Calculated properties

At the HSE06 + spin-orbit coupling level, conduction electrons in monoclinic Sr3La4O9 (Cc, No. 9) shows a Seebeck coefficient at 600 K (doping 1e+18 per cm³) of -669 μV/K, a Seebeck coefficient at 600 K (doping 1e+19 per cm³) of -471 μV/K, a Seebeck coefficient at 600 K (doping 1e+20 per cm³) of -276 μV/K and a Seebeck coefficient at 600 K (doping 1e+21 per cm³) of -106 μV/K.
At the HSE06 + spin-orbit coupling level, conduction electrons in triclinic AgZn3GaS5 (P1, No. 1) shows a Seebeck coefficient at 600 K (doping 1e+18 per cm³) of -381 μV/K, a Seebeck coefficient at 600 K (doping 1e+19 per cm³) of -193 μV/K and a Seebeck coefficient at 600 K (doping 1e+20 per cm³) of -61 μV/K.
At the HSE06 + spin-orbit coupling level, p-type carriers in tetragonal Sr2OTe (P4/nmm, No. 129) shows a Seebeck coefficient at 600 K (doping 1e+18 per cm³) of 627 μV/K, a Seebeck coefficient at 600 K (doping 1e+19 per cm³) of 429 μV/K, a Seebeck coefficient at 600 K (doping 1e+20 per cm³) of 234 μV/K and a Seebeck coefficient at 600 K (doping 1e+21 per cm³) of 82 μV/K.
At the r²SCAN + spin-orbit coupling level, p-type carriers in orthorhombic Ba2YScS5 (Cmc21, No. 36) shows a Seebeck coefficient at 600 K (doping 1e+18 per cm³) of 593 μV/K, a Seebeck coefficient at 600 K (doping 1e+19 per cm³) of 396 μV/K, a Seebeck coefficient at 600 K (doping 1e+20 per cm³) of 210 μV/K and a Seebeck coefficient at 600 K (doping 1e+21 per cm³) of 80 μV/K.
According to HSE06 + spin-orbit coupling, conduction electrons in monoclinic Sn3O4 (tritin tetroxide) (P21/c, No. 14) has a Seebeck coefficient at 600 K (doping 1e+18 per cm³) of -577 μV/K, a Seebeck coefficient at 600 K (doping 1e+19 per cm³) of -380 μV/K, a Seebeck coefficient at 600 K (doping 1e+20 per cm³) of -189 μV/K and a Seebeck coefficient at 600 K (doping 1e+21 per cm³) of -50 μV/K.
According to r²SCAN + spin-orbit coupling, conduction electrons in tetragonal SrAg2O2 (I41/amd, No. 141) has a Seebeck coefficient at 600 K (doping 1e+18 per cm³) of -596 μV/K, a Seebeck coefficient at 600 K (doping 1e+19 per cm³) of -398 μV/K, a Seebeck coefficient at 600 K (doping 1e+20 per cm³) of -204 μV/K and a Seebeck coefficient at 600 K (doping 1e+21 per cm³) of -54 μV/K.
At the r²SCAN + spin-orbit coupling level, p-type carriers in tetragonal Zn3WN4 (I-42m, No. 121) shows a Seebeck coefficient at 600 K (doping 1e+18 per cm³) of 767 μV/K, a Seebeck coefficient at 600 K (doping 1e+19 per cm³) of 568 μV/K, a Seebeck coefficient at 600 K (doping 1e+20 per cm³) of 371 μV/K and a Seebeck coefficient at 600 K (doping 1e+21 per cm³) of 183 μV/K.
At the HSE06 + spin-orbit coupling level, conduction electrons in trigonal Bi2In2Se5 (P-3m1, No. 164) shows a Seebeck coefficient at 600 K (doping 1e+18 per cm³) of 13 μV/K, a Seebeck coefficient at 600 K (doping 1e+19 per cm³) of 13 μV/K, a Seebeck coefficient at 600 K (doping 1e+20 per cm³) of 9 μV/K and a Seebeck coefficient at 600 K (doping 1e+21 per cm³) of -31 μV/K.